DFT results

Task: estimate the WC result for Mo₂Se₃Te [P-3m1, trigonal] (remark: doubtful: the gap is so narrow that the bands may be inverted).
Answer: electron band mass 0.56 m0